crystal, space group, method, result
TaV2Ni6Cd3 intermetallic, Cmmm, PET-OMat-S (machine-learned potential), E_form -0.06 eV/atom
Co5Ni2Si2Ge2, P3m1, r2SCAN, net magnetization 0.34 μ_B/atom